DFT results

According to vdW-DF-cx, LaY3O8 [Cm] (remark: doubtful: it includes the strain energy of another functional's geometry) has an energy of mixing from LaO2 and YO2 in the Amm2 structure of 7.582 meV/atom.
According to r2SCAN0, La3YO8 [Cm] (remark: doubtful: it includes the strain energy of another functional's geometry) has an energy of mixing from LaO2 and YO2 in the Amm2 structure of -1.114 meV/atom.